First-principles data

1. C15H14O5 (space group P21): HSE06 hybrid DFT theoretical Eg^dir 4.18 eV, theoretical E_gap with SO coupling 4.18 eV
2. BaPd₈O₁₆ (space group Pc): HSE06 hybrid DFT largest magnitude of the magnetisation integrated over one Pd-centred atomic sphere 0.37 Bohr magnetons, largest magnitude of the magnetisation integrated over one O-centred atomic sphere 0.12 Bohr magnetons
3. Sc₄Pd₂CuIn (space group R-3m): r2SCAN meta-GGA imaginary dielectric function ε2 (interband only) at 0.5 eV 98, imaginary dielectric function ε2 (interband only) at 0.75 eV 42, imaginary dielectric function ε2 (interband only) at 1 eV 16, imaginary dielectric function ε2 (interband only) at 1.25 eV 9.5, imaginary dielectric function ε2 (interband only) at 1.5 eV 7.1, imaginary dielectric function ε2 (interband only) at 2 eV 7.5
4. CsBaMnO4 (space group Pnma): r²SCAN+U average QTAIM charge of Cs 0.84 e, average QTAIM charge of Ba 1.65 e, average QTAIM charge of Mn 1.93 e, average QTAIM charge of O -1.11 e